{"formula": "Ag₂Ba₃InSr₃", "sg": "P6̄2m", "xc": "r2SCAN", "bulk resistivity times mean free path along the axis where the product is largest [×10⁻¹⁶ Ω m²]": 41.7, "spin polarization of the current [%]": -32}
{"formula": "Ag₂ScSn", "sg": "Pmmn", "xc": "r2SCAN", "ε″ (interband, 0.5 eV)": 32, "ε″ (interband, 0.75 eV)": 40, "ε″ (interband, 1 eV)": 38, "ε″ (interband, 1.25 eV)": 31, "ε″ (interband, 1.5 eV)": 23, "ε″ (interband, 2 eV)": 19}